First-principles data

Compound & Space group & Case & Method & Remark & E_surf [J/m^2] & experiment \\
\hline
hcp palladium(10-10) & P6_3/mmc, #194 & 7.1 Å thick & DFT-r2SCAN & - & 1.52 & Pd (fcc, Fm-3m): mean surface energy 2.1 J/m² \\
NbNiAl2(100) & I-4m2, #119 & 7.6 Å thick & DFT-PBE & - & 1.81 & - \\
TiWCP(11-20) & R3m, #160 & 7.8 Å thick & PET-OMat-S (machine-learned potential) & - & 1.92 & - \\
Ti2CuAl & Pmmm & (110) surface, 9.2 Å film & DFT-PBEsol & - & 1.91 & - \\
AgBiS(010) & Pnma, #62 & 6.6 Å thick & DFT-PBEsol & doubtful: it includes the strain energy of another functional's geometry & 0.19 & - \\
SrRu2As2 & I4/mmm & (100) surface, 6.2 Å film & r²SCAN+SOC & doubtful: it includes the strain energy of another functional's geometry & 1.49 & - \\
Cd2AsCl(11-20) & P3m1, #156 & 6.6 Å thick & revPBE+D3(BJ) & doubtful: it includes the strain energy of another functional's geometry & 0.43 & - \\
t-zirconia(100) & - & 5.4 Å thick & DFT (LDA) & doubtful: it includes the strain energy of another functional's geometry & 2.03 & ZrO2 (tetragonal, P42/nmc): mean surface energy 0.9 J/m² (nanostructure, surface enthalpy, nanocrystalline samples, area from XRD crystallite size, oxide melt solution calorimetry) \\
ZrTiN2 & P4/mmm & (110) surface, 4.5 Å film & DFT-PBEsol & doubtful: it includes the strain energy of another functional's geometry & 1.56 & - \\
InAuNiSn(11-20) & P3m1, #156 & 8.4 Å thick & MACE-MPA-0 (machine-learned potential) & - & 0.77 & - \\
TaW(010) & P2/m, #10 & 15.9 Å thick & PET-OMat-S (machine-learned potential) & - & 2.69 & - \\
silver indium selenide(100) & P4/nmm, #129 & 7.9 Å thick & PET-OMat-S (machine-learned potential) & - & 0.21 & - \\